Computed values

Mg2PbXe [No. 166]
functional: HSE06 with spin-orbit coupling
narrowing of HSE06's band gap by spin-orbit coupling: 0.41 eV

CdSn4Te5 [No. 166]
functional: HSE06 with spin-orbit coupling
narrowing of HSE06's band gap by spin-orbit coupling: 0.08 eV